First-principles data

Calculations on a Zn atom (bonded to 4 O at 1.96 to 2.03 Å) in non-crystalline In–Ga–Zn oxide with [In]:[Ga]:[Zn] = 5:1:6 (melt-quench model no. 5, without defects) with LAK on r2SCAN geometries (remark: such values missed their lab check; a learned potential made the glass) yield a quadrupole coupling C_Q of ⁶⁷Zn of 16.3 MHz. Calculations on a pair made of gallium on the zirconium site and chlorine on the oxygen site (Ga_Zr–Cl_O) in monoclinic zirconia (P2_1/c, no. 14) (charge -2, on the O site with 3 Zr at 2.05 to 2.16 Å, atom: Ga with 3 O at 1.89 to 2.24 Å, 1 Cl at 2.54 Å and 1 Zr at 2.87 Å, part of the defect) with HSE06 ΔSCF on r2SCAN geometries (remark: such values missed their lab check, which had only other elements) yield a core-level Ga 2p binding-energy shift (relative to Ga on Zr's site at charge -1) of -1.21 eV. Calculations on a pair made of a vacant zinc site and tungsten on the indium site (Va_Zn–W_In) in monoclinic InGaZnO4 (IGZO) (P2/m, no. 10) (Ga and Zn ordered in rows, charge 0, spin 1/2, on the In site with 6 O at a mean 2.19 Å, about C1 symmetry, nucleus: Ga with 5 O at 1.86 to 2.04 Å, 3.15 Å from the atom with the most spin) with DD-PBE0 on HSE06 geometries (remark: sensitive to the k-mesh; the isotropic part lacks core polarization) yield an isotropic ⁶⁹Ga hyperfine coupling a of 165 MHz and an axial ⁶⁹Ga hyperfine coupling b (A∥ = a + 2b) of 2.61 MHz. With DFT (PBEsol), we obtain for non-crystalline Ni36Al54O10 (amorphized by a melt-quench cycle) (remark: its elements have begun to separate, so it may depend on the cell's size; a learned potential made the glass) a typical distance from O to the nearest O of 2.60 Å, a typical distance from O to the nearest Ni of 3.23 Å, a typical distance from O to the nearest Al of 1.78 Å, a typical distance from Ni to the nearest Ni of 2.51 Å, a typical distance from Ni to the nearest Al of 2.34 Å and a typical distance from Al to the nearest Al of 2.67 Å. With r2SCAN ΔSCF on HSE06+D3(BJ) geometries, we obtain for a Hf atom (bonded to 7 O at 2.03 to 2.26 Å; 2.7 Å from the defect's centre; 4.8 Å into the amorphous HfO2 from the interface) at interstitial H (charge +1; 5.8 Å into the amorphous HfO2 from the interface) in a stack of amorphous HfO2 on monolayer WS2 (remark: atoms' shifts narrowly missed their lab check; one small model of the interface; the frozen core made Hf's shifts 21% too large in test molecules) a core-level Hf 4f binding-energy shift (relative to the same atom without the defect) of 0.38 eV. Calculations on vanadium on the hafnium site in 1T-hafnium disulfide (P-3m1, no. 164) with DD-RSH-CAM (remark: less sure for a partly filled d or f shell; a charge may not be stable; this method missed its lab check) yield a transition level above valence band (-1/-2) of 1.89 eV and a transition level below conduction band (-1/-2) of 0.18 eV. With r2SCAN+rVV10, we obtain for the reaction O-H* + O-InMe2* → (O)2InMe* + CH4 (later ligand exchange; following O-H* + InMe3 → O-InMe2* + CH4; the grafted In is bonded to two O of the surface) on (001) surface of monoclinic HfO2, hydroxylated with 7.6 bridging OH per nm² (cell area 1.06 nm²) (remark: charges from the smooth valence density) a Bader charge of the reacting O atom at the transition state of -1.29 e, a Bader charge of the reacting H atom at the transition state of 0.43 e, a Bader charge of the reacting In atom at the transition state of 1.59 e and a Bader charge of the reacting C atom at the transition state of -0.46 e. With transition-state theory on RPBE with PBEsol's prefactor, we obtain for a lone W adatom on stepped Ru(0001) at the B step (triangular microfacet) (remark: the same calculation in r2SCAN+rVV10 missed its lab check on barriers; the adatom is metastable, as it's lower once it enters or rearranges the surface) a rate per path of hopping on the terrace (25 °C) of 300 s⁻¹, a rate per path of hopping on the terrace (100 °C) of 29000 s⁻¹, a rate per path of hopping on the terrace (250 °C) of 5.4e+06 s⁻¹ and a rate per path of hopping on the terrace (400 °C) of 9.8e+07 s⁻¹. Calculations on the pre-reaction complex of the gas-phase protolysis MoCl4 + CH3CH2OH → Mo(CH3CH2O)Cl3 + HCl (S = 1) with PW6B95-D3(BJ)//ωB97X-D3(BJ) (remark: not checked against measurements) yield an enthalpy at 298 K relative to the separated reactants of -73.8 kJ/mol. Calculations on the dissociation of adsorbed SiH3N(CH3)2 into adsorbed SiH2N(CH3)2 and H on W-covered, Si-terminated tetragonal WSi2(112) (18.5 W nm⁻²) (supercell area of 1.24 nm²) with rev-vdW-DF2 (remark: the saddle has no imaginary mode on a rigid slab; the layer is metastable) yield a Si-H distance in the transition state (breaking bond) of 2.71 Å, a net Bader charge on the adsorbate in the transition state of -0.90 e and a zero-point correction to the forward barrier of -0.04 eV. With r2SCAN+rVV10 on rescaled PBEsol geometries, we obtain for atomic boron adsorbed on the (111) surface of cubic Cu (copper) (Fm-3m, no. 225) (ideal (332) stepped surface, 11.7 Å terraces, B step close-packed with a triangular microfacet, B in the middle of the terrace, fcc hollow, bound to 3 terrace Cu, one B every 7.6 Å along the step) (remark: not checked against measurements) an energy relative to its best terrace site of 0.00 eV. Calculations on the reaction Mo((CH3)3CN)2(N(CH3)2)2* → Mo((CH3)3CN)(N(CH3)2)2* + (CH3)3CN* on Mo(321) precovered with 1.8 (CH3)3CN per nm² (supercell area of 1.67 nm²) with harmonic transition-state theory on optB88-vdW//rev-vdW-DF2 (remark: the same calculation in rev-vdW-DF2 missed its lab check on clean surfaces' barriers; may be too fast, as any rise to the separated fragments isn't counted) yield a log10 of the reaction probability per collision from the gas (300 °C, if the layer doesn't block it) of 0.0. With DFT (r2SCAN), we obtain for Co_Mo at the coincidence interface of tetragonal MoSi2(110) with 3C-SiC(111) terminated by Si (solute substitution for Mo at a distance of 1.2 Å from the interface plane, one solute per 0.71 nm², 4:9 surface-cell coincidence, 0.1° rotation, strain on SiC -2% and -2.3%) (remark: not checked against measurements; an idealized interface, with no sites tried inside the SiC) a segregation energy from a substitutional site in bulk MoSi2 (negative if bound) of -1.86 eV. Calculations on interstitial silicon (Si_i) in triclinic Ge4SeS3 (P-1, no. 2) (chemically ordered alloy, elemental reservoirs (Δμ_i = 0 for all species)) with rev-vdW-DF2 with HSE06 band edges (remark: a lower state may be missing; not checked against measurements) yield a formation energy with Fermi level in mid gap of 1.88 eV and a most stable charge with Fermi level in mid gap of 0.00 e. Calculations on monolayer NbOFCl (NbOI2 type, ordered Cl/F bridges, metals paired across the chlorine bridges) (with the ferroelectric distortion removed, ferroelectric-phase lattice kept) with r2SCAN+rVV10 (remark: not checked against measurements) yield an energy relative to the polar form of 23.96 meV per 8-atom cell. Calculations on 1T-HfSe2 monolayer, free-standing, with adjacent upper-face and lower-face Se vacancies at minimum separation and one Hf atom (adatom binding site, substrate supercell of 46 atoms) with r2SCAN+rVV10 (remark: the spin state depends on the k-mesh) yield a highest filled level relative to the vacuum (on the atom's side) of -4.63 eV and a lowest empty level relative to the vacuum (on the atom's side) of -4.48 eV.